At the DFT (r2SCAN) level, an O atom (bonded to 1 In and 2 Zn at 1.88 to 2.15 Å) in amorphous InGaZnO4 of low density (5.53 g/cm³) (defect-free, quenched sample 2) (remark: such values missed their lab check; a learned potential made the glass) shows a quadrupole coupling C_Q of ¹⁷O of 1.72 MHz and a field-gradient asymmetry η of 0.44. According to PBEsol ΔSCF on r2SCAN+rVV10 geometries, an N atom (in C7H11HfN; bonded to 2 C and Hf, and to Hf of the surface) of the adsorbed product of the step O-H* + O-Hf(C5H5)(NMe2)2* → (O)2Hf(C5H5)(NMe2)* + HNMe2 (earlier: HfCp(NMe2)3 binds at O-H and loses NMe2 as HNMe2) on HfO2(-111) (monoclinic, hydroxylated, 2.3 terminal OH nm⁻² + 2.3 bridging OH nm⁻²) (coverage 0.76 × 10¹⁴ cm⁻²) (remark: not checked against measurements; the product may have lower forms) has a core-level N 1s binding-energy shift (relative to N bonded to 2 C and Hf in gaseous HfCp(NMe2)3) of 0.06 eV. According to r2SCAN+rVV10, the reaction Mg (adatom) + Al (top layer) → Mg (top layer) + Al (adatom) (an adatom's exchange into the top layer) on bare AlAs(110) (slab model with a 1.36 nm² lateral cell) (remark: not checked against measurements) has a reaction energy of 0.53 eV and a reaction energy (to the product, at the best site found) of -0.28 eV. According to r2SCAN ΔSCF on r2SCAN+rVV10 geometries, a surface Zr atom (bonded to 6 O, and to N of the adsorbate; 1.5 Å below the adsorbate-free surface's top heavy atom) beside intact adsorbed SiMe2(NMe2)2 on hydroxylated m-ZrO2(-111) at a bridging OH coverage of 4.5 nm⁻² (coverage 0.75 × 10¹⁴ cm⁻²) (remark: its lab check passed, but had no case like this; its calibration, in a metal, may not carry over; a bond of the surface opens; less sure for a transition metal in a compound) has a core-level Zr 3d5/2 binding energy (from the vacuum level of the adsorbate-free surface, calibrated to one measured line) of 185.95 eV. At the r2SCAN+rVV10 level, Si(OEt)4 adsorbed on hydroxylated anatase TiO2(001), with 4.7 terminal OH per nm² (molecular adsorbate, areal density 0.78 nm⁻²) (remark: the real surface's reconstruction is left out) shows a net Bader charge on the adsorbate of 0.23 e and a vacuum level shift on adsorption of -0.96 eV. At the ωB97X-D3(BJ) level, gaseous HfCl3(NEt2) (name: trichloro(diethylamido)hafnium) shows a largest Cl-Hf-N angle of 108 degrees. At the r2SCAN ΔSCF on r2SCAN+rVV10 geometries level, a surface Ni atom (bonded to H and 5 Si, and to Si of the adsorbate; 0.2 Å above the adsorbate-free surface's top heavy atom) beside intact adsorbed SiH3 on pristine NiSi(010) in the Pnma setting with b as the smallest lattice parameter (coverage 0.89 × 10¹⁴ cm⁻²) (remark: its lab check passed, but had no case like this; the thin slab distorts; the surface is metastable, as it has a lower form; its calibration, in a metal, may not carry over; at best metastable, as a reacted form is lower) shows a core-level Ni 2p3/2 binding energy (from the Fermi level, calibrated to one measured line) of 853.17 eV. According to LC-ωPBE-D3(BJ)/SMD//B3LYP-D4, the aqueous Ga(OH)2(H2O)-AsH2 + H3PO4 reaction (Ga–As cleavage, GaAs cluster model) (plus 4 explicit H2O, etchant conc. 1 M, route beginning with attachment of the incoming group to the metal) (remark: this method missed its lab check; the metal has fewer neighbors than in many solids, so may react far more easily than its film; the metal may hold too few waters; ωB97M-V's barriers on metals are below measured ones) has a Gibbs energy barrier at 25 °C (largest rise from the reactants or any minimum reached first) of 64.7 kJ/mol and a log10 of the Eyring rate per bond in s⁻¹ (25 °C, 1 mol/L of etchant) of 1.5. At the ωB97M-V//ωB97X-D3(BJ) level, the gas-phase dissociation TiH2F⁺ (rearranged) → TiH2⁺ (rearranged) + F (remark: not checked against measurements; unsure, as CCSD(T) disagrees) shows a dissociation energy at 0 K of 5.66 eV. According to optB88-vdW//rev-vdW-DF2, the dissociation of adsorbed AlH(Me-amd) into adsorbed AlH and adsorbed Me-amd on Al/Rh-terminated RhAl(110) (Me-amd: N,N'-dimethylacetamidinate) (remark: this method puts whole depositions too far uphill) has a reaction energy (each species adsorbed separately) of 0.93 eV. According to ωB97M-V//r2SCAN+rVV10, the reaction O-H* + GeH4 → O-GeH3* + H2 on amorphous SiO2 with 4.1 OH/nm² (1.45 nm² of surface per supercell) (remark: not checked against measurements; one patch of a glass that a learned potential made; the slab has a lower form) has a reaction energy (from the separated reactants to the adsorbed products) of -0.32 eV, a reaction energy (from the separated reactants to the separated products) of -0.24 eV and a desorption energy of the gaseous product of 0.07 eV. At the r2SCAN+rVV10 level, benzaldehyde adsorbed on bare monoclinic WO3(001) (molecular adsorbate, areal density 0.92 nm⁻²) shows a deformation energy of the surface of 0.25 eV, a deformation energy of the adsorbate of 0.06 eV, an interaction energy of the deformed adsorbate and surface of -1.73 eV and a nonlocal dispersion term of the adsorption energy of -0.34 eV. According to ωB97M-V//ωB97X-D3(BJ), gaseous (CH3)3CNCH (remark: not checked against measurements) has an adiabatic electron affinity of 0.61 eV. According to rev-vdW-DF2, the reaction PtO2* → PtO* + O* on Pt(111) (remark: this method puts whole depositions too far uphill) has a reaction energy (each species adsorbed separately) of 0.15 eV. According to B2GP-PLYP-D3(BJ)//ωB97X-D3(BJ), the gas-phase dissociative electron attachment e⁻ + SnCl3(dmae) → SnCl3 + dmae⁻ (dmae: 2-dimethylaminoethoxo) (remark: not checked against measurements) has a thermochemical threshold energy at 0 K of 2.07 eV. At the DFT (r2SCAN) level, an O vacancy with added H near the interface of amorphous Al2O3 on amorphous SiO2 (1.2 Å into the amorphous Al2O3 from interface 1) (remark: one site in one model; a metastable level in HSE06; the same calculation in HSE06 missed its lab check) shows a transition level above valence band of amorphous Al2O3 (0/-1) of 2.84 eV. According to DFT (r2SCAN), O on As's site with added H near the interface of Al2O3 on As-terminated In0.5Ga0.5As(001) (4.4 Å into the In0.5Ga0.5As from interface 1, the upper As-terminated (001) face of In0.5Ga0.5As against Al2O3) (remark: one site in one model; its depth differs with its charge; this method missed its lab check) has a O-H bond length (charge state +2) of 0.971 Å, a harmonic O-H stretch wavenumber (charge state +2) of 3628 cm-1, an anharmonic O-H stretch wavenumber (charge state +2) of 3412 cm-1, a harmonic O-D stretch wavenumber (charge state +2) of 2641 cm-1 and an anharmonic O-D stretch wavenumber (charge state +2) of 2527 cm-1. According to r2SCAN-D4//ωB97X-D3(BJ), gaseous TeMe(SMe) (name: (methanethiolato)(methyl)tellurium) (remark: not checked against measurements) has a vertical ionization energy of 8.00 eV, an adiabatic ionization energy of 7.47 eV, an adiabatic electron affinity of 0.71 eV and an anion vertical detachment energy of 1.54 eV. According to r2SCAN on rescaled RPBE geometries, carbon at an interstitial site (C_i) in cubic Co in Fm-3m, #225 (FM, p(CH4) = p(H2) = 1 bar, compound formation neglected) (remark: the same calculation in RPBE missed its lab check on heats of solution; this functional tends to overestimate metals' moments) has a log10 of the solubility in C atoms per host atom (100 °C) of -28.9, a log10 of the solubility in C atoms per host atom (400 °C) of -13.7 and a log10 of the solubility in C atoms per host atom (800 °C) of -6.4. According to DFT (r2SCAN), one extra Zn atom in phosphosilicate glass whose P:Si atomic ratio is 1:8 (q = 0, ensemble mean over amorphous models, lowest-energy site in each) (remark: not checked against measurements; the glass is a bond-switching model) has a solution energy (against bulk Zn) of 1.13 eV and a solution energy (against a free Zn atom) of -0.35 eV. According to rev-vdW-DF2, the reaction cyclo[C(CHC)CCHCHCH]* → cyclo[C(CHC)CCCHCH]* + H* on Rh(211) (remark: this method missed its lab check) has an activation barrier from the adsorbed reactant of 0.68 eV. At the rev-vdW-DF2 level, an ordered monolayer of the phosphonic acid C12H27O3P (R-PO(OH)2 → RPO3* + H2, R = dodecyl) on bare TiN(100) (3.74 molecules per nm², 1 per cell) (remark: this kind of calculation missed its lab check; such changes were mostly too negative) shows a change in work function on coating of 0.64 eV. At the RPBE ΔSCF on r2SCAN+rVV10 geometries level, a C atom (in C6H19N2Si, which has no bond to the surface; bonded to 3 H and N; C-N 1.46 Å) of reacted SiMe2(NMe2)2 (turned into C6H19N2Si (with H from the slab, with no bond to the surface)) on H/Ru(0001) (1 ML, fcc hollow) (coverage 0.99 × 10¹⁴ cm⁻²) (remark: not checked against measurements; other products may be lower; the hole is probably overscreened in this small cell; a charge-transfer final state, so the main line may lie higher) shows a core-level C 1s binding-energy shift (relative to C bonded to 3 H and N in gaseous SiMe2(NMe2)2, after adding the adsorbate-free surface's work function) of 0.46 eV. According to transition-state theory on rev-vdW-DF2//r2SCAN+rVV10, the etch step (*Ge)2GeF2 + HCl(g) → (*Ge)GeClF2 + *GeH (HCl breaking the Ge-Ge back bond; once the site has reacted with 1 HF) on (100) germanium with a 2×1 dimer reconstruction and every dimer atom singly H-terminated (simulation box with 1.28 nm² in-plane area) (remark: r2SCAN+rVV10 missed its lab check on barriers) has a log10 of the rate of crossing the barrier in s⁻¹ (from the gas at 1 Torr, per free site, 25 °C) of -19.4, a log10 of the rate of crossing the barrier in s⁻¹ (from the gas at 1 Torr, per free site, 250 °C) of -9.7, a log10 of the rate of crossing the barrier in s⁻¹ (from the gas at 1 Torr, per free site, 600 °C) of -4.5, a log10 of the rate constant of crossing the barrier in s⁻¹ (from the adsorbed state, 25 °C) of -14.4, a log10 of the rate constant of crossing the barrier in s⁻¹ (from the adsorbed state, 250 °C) of -3.0 and a log10 of the rate constant of crossing the barrier in s⁻¹ (from the adsorbed state, 600 °C) of 3.1. According to ωB97M-V/SMD//B3LYP-D4, the aqueous oxidation of the Ge-Si bond of Ge(SiH3)(OH)2-SiH3 (a cluster model of SiGe) by peracetic acid with HF (nonconcerted oxidation, 3 additional explicit H₂O, 1 M preformed etchant complex) (remark: this method missed its lab check; ωB97M-V's barriers for Ge and SiGe are far above those from measured etch rates) has a Gibbs energy barrier at 25 °C (largest rise from the reactants or any minimum reached first) of 78.8 kJ/mol and a log10 of the Eyring rate per bond in s⁻¹ (25 °C, 1 mol/L of preassociated etchant) of -1.0. At the transition-state theory on r2SCAN-D4//PBE0-D3(BJ) level, the gas-phase reaction Rh(EtCp)(cod) + H2 → RhH(cod) + EtCpH (cod: 1,5-cyclooctadiene) (remark: not checked against measurements; the saddle lies below the separated products; oxidative addition wasn't searched) shows a log10 of the rate per molecule in s⁻¹ under 100 Pa of the co-reactant (200 °C) of -11.9, a log10 of the rate per molecule in s⁻¹ under 100 Pa of the co-reactant (300 °C) of -8.4 and a log10 of the rate per molecule in s⁻¹ under 100 Pa of the co-reactant (400 °C) of -6.5. According to PBEsol on rescaled r2SCAN geometries, an unsupported (111) film with a thickness of 1.33 nm, made of cubic Ir in Fm-3m, #225 (6-layer slab at 300 K, current in the [10-1] direction) (remark: not checked against measurements) has a ballistic conductance per width (Fermi level shifted by -0.2 eV) of 31.8 G₀/nm, a ballistic conductance per width (Fermi level shifted by -0.1 eV) of 31.6 G₀/nm, a ballistic conductance per width (Fermi level shifted by +0.1 eV) of 31.7 G₀/nm and a ballistic conductance per width (Fermi level shifted by +0.2 eV) of 29.7 G₀/nm. At the hybrid DFT (HSE06) level, V_O + Cl near the interface of a-Al2O3 on bixbyite In2O3(001) (5.2 Å from interface 1 on the amorphous Al2O3 side) (remark: one site in one model; a nearby site is lower; a lower state of another sort isn't counted; a lower structure may be missing; not checked against measurements) shows a passivation reaction energy (negative if exothermic) exchanging atoms with Cl2 molecules (Fermi level at mid-gap of bixbyite In2O3) of -0.87 eV and a passivation reaction energy (negative if exothermic) from HCl, releasing 1/2 H2 (Fermi level at mid-gap of bixbyite In2O3) of 0.11 eV. At the B2GP-PLYP-D3(BJ)//ωB97X-D3(BJ) level, the gas-phase dissociative ionization e⁻ + AlMe2(SH) → AlMe2 + SH⁺ + 2 e⁻ (remark: not checked against measurements) shows a thermochemical threshold energy at 0 K of 14.45 eV. According to PBEsol on HSE06 geometries, the vacancy–nitrogen complex (VC–NC) in cubic C in Fd-3m, #227 (charge -1, spin 1, about C3v symmetry, nucleus: C with 4 C at 1.54 to 1.56 Å, 2.45 Å from the atom with the most spin, mean of 6 alike) has an isotropic ¹³C hyperfine coupling a of 14.2 MHz, an axial ¹³C hyperfine coupling b (A∥ = a + 2b) of 1.89 MHz and a net spin on the atom (in its Voronoi cell) of 0.030 electrons. According to r2SCAN-D4/SMD//B3LYP-D4 with 12 explicit outer waters, the deprotonation of aqueous [MoO2Cl(OH)(H2O)2] to give [MoO3Cl]⁻, 2 H2O and H⁺ (remark: the same calculation in ωB97M-V/SMD missed its lab check; the method's mean absolute error on like measurements is 2.6 log units) has a pKa at 25 °C of 4.0. According to r2SCAN+rVV10//rev-vdW-DF2, the reaction SiH2OCH3* → CH3O* + SiH2* on Si-terminated ZrSi2(021) (axes c < a < b) (remark: not checked against measurements) has a reaction energy (each species adsorbed separately) of -0.50 eV.